Calculated properties

Task: estimate the r2SCAN result for a Rh2O3(II)-type In2O3(0 1 0) slab (5.5 Å thin film).
Answer: mean nearest-neighbour distance 2.080 Å, geometric slab thickness excluding atomic radii 4.757 Å and smallest interatomic separation 2.001 Å

Task: estimate the PBEsol result for an orthorhombic Li2GeO3(1 1 0) slab (No. 36) (4.8 Å thin film).
Answer: mean nearest-neighbour distance 1.772 Å, geometric slab thickness excluding atomic radii 4.829 Å and smallest interatomic separation 1.694 Å

Task: estimate the PBEsol result for a CdTe(1 1 0) slab (11.4 Å thin film).
Answer: mean nearest-neighbour distance 2.767 Å, geometric slab thickness excluding atomic radii 9.576 Å and smallest interatomic separation 2.746 Å

Q: What does PBEsol give for a hexagonal CoCu(10-10) slab (No. 194) (6.4 Å thin film)?
A: The mean nearest-neighbour distance is 2.399 Å, the geometric slab thickness excluding atomic radii is 5.081 Å and the smallest interatomic separation is 2.312 Å.

Task: estimate the PBEsol result for an O2-LiCoO2(11-20) slab (5.6 Å thin film).
Answer: mean nearest-neighbour distance 1.846 Å, geometric slab thickness excluding atomic radii 4.100 Å and smallest interatomic separation 1.814 Å

Task: estimate the r2SCAN result for a rhombohedral NaLuS2(11-20) slab (No. 166) (3.9 Å thin film).
Answer: mean nearest-neighbour distance 2.575 Å, geometric slab thickness excluding atomic radii 2.187 Å and smallest interatomic separation 2.513 Å

Q: What does PBE give for the (11-20) surface of HgSnNP (P3m1) (7.9 Å film)?
A: The mean nearest-neighbour distance is 2.185 Å, the geometric slab thickness excluding atomic radii is 6.565 Å and the smallest interatomic separation is 1.981 Å.

Q: What does PBEsol give for an orthorhombic Si3CSn2(0 1 0) slab (No. 44) (11.8 Å thin film)?
A: The mean nearest-neighbour distance is 2.228 Å, the geometric slab thickness excluding atomic radii is 10.25 Å and the smallest interatomic separation is 2.076 Å.